According to HSE06, Cd2Zn3Se3Te2 (R3m) (at 1.5 GPa) has a unit-cell parameter a of 4.228 Å, a c-axis lattice parameter of 52.31 Å, a density ρ of 5.618 g/cm3, a mean NN distance of 2.557 Å, a shortest center-to-vertex distance in the Se coordination polyhedron of 2.445 Å and a longest Se–neighbour distance in the first coordination sphere of 2.636 Å.
At the r2SCAN level, ZnSnAsP (I2_12_12_1) (+2.4% uniaxial deformation along [100]) shows an atomic volume of 24.1 Å³ per atom.